Task: estimate the r2SCAN with HSE06 band edges result for an arsenic substitutional on antimony in half-Heusler TmPtSb (growth conditions giving the lowest defect formation energy).
Answer: formation energy at the VBM for charge state 0 0.36 eV

Task: estimate the r2SCAN with HSE06 band edges result for a phosphorus substitutional on silicon in Na5Pr4Si4O16F (space group I-4, No. 82) (growth conditions giving the lowest defect formation energy).
Answer: formation energy at the VBM for charge state +1 -3.62 eV and formation energy at the VBM for charge state -1 6.86 eV

Q: What does HSE06 give for a complex of a sulfur substitutional on phosphorus and a nitrogen substitutional on phosphorus in cubic GaP?
A: The net spin moment at charge +1 is 0 μB.

Task: estimate the r2SCAN result for a (110) slab of La2O(CN2)2 (space group C2/c, No. 15) (N termination above C).
Answer: energy of filled surface states above the top of the valence band 0.26 eV and mean in-plane tensile surface stress 0.4 N/m

Q: What does r2SCAN give for silver hopping between interstitial positions in rhombohedral LiTaO3 (q = +1)?
A: The three-dimensional migration energy is 1.98 eV.

Task: estimate the r2SCAN result for strontium fluorapatite (Sr5(PO4)3F).
Answer: calculated energy gap 6.06 eV

Q: What does r2SCAN+rVV10 with HSE06 band edges give for N on Te's site in Ag2CdGeTeSe3 (space group Cm)?
A: The ε(-/0) − Ev is 0.03 eV and the Ec − ε(-/0) is 0.66 eV.

Task: estimate the r2SCAN result for a (100) slab of Y2CuGe6 (space group Amm2, No. 38) (CuGe4 termination above Y2Ge2).
Answer: E_vac − EF 4.89 eV

Q: What does r2SCAN give for a (110) slab of MgBeO2 (space group Pna21, No. 33) (O termination above Be, O and Mg, from the bulk band edges)?
A: The valence band maximum below the vacuum level is 6.66 eV.

Task: estimate the HSE06 result for the (10-10) surface of BiF3 (space group P-3c1) (ending in F over BiF, F, F and BiF, from the bulk band edges).
Answer: electron affinity (EA) 1.75 eV

Q: What does r2SCAN+rVV10 with HSE06 band edges give for interstitial Mg in zinc-blende InAs (space group F-43m) (in the growth that favours it most) (remark: further charges may be stable)?
A: The formation energy at the VBM for charge state +2 is -0.04 eV, the formation energy at the VBM for charge state +1 is 0.37 eV and the formation energy at the VBM for charge state 0 is 0.80 eV.

Q: What does HSE06 give for Al on Mg's site in Mg3HgO4 (space group Cmmm) (site 2a at 0 0 0)?
A: The ε(0/+) − Ev is 2.15 eV and the Ec − ε(0/+) is 0.00 eV.

Task: estimate the r2SCAN+rVV10 result for Ag2HgSnTeSe3 (space group Cm).
Answer: density of states at the Fermi level with spin-orbit coupling 0.003 per eV per atom

Task: estimate the HSE06 result for a complex of a tantalum substitutional on tungsten and a nitrogen substitutional on selenium in 2H-WSe2.
Answer: E_bind for EF at the VBM (positive = bound) 0.41 eV, E_bind for EF at midgap (positive = bound) -0.31 eV, E_bind for EF at the CBM (positive = bound) -0.44 eV and E_bind for neutral pair from neutral constituents (positive = bound) 0.41 eV

Task: estimate the r2SCAN result for Cu2MgSiSe2S2 (space group C2, No. 5).
Answer: E_hull 22 meV atom⁻¹, cohesive energy per atom 3.88 eV atom⁻¹ and crystal density 4.13 g/cm³

Q: What does r2SCAN with HSE06 band edges give for Mg on Ca's site in Ca2MgO3 (space group P-3m1) (in the growth that favours it most)?
A: The formation energy at the VBM for charge state 0 is 0.28 eV.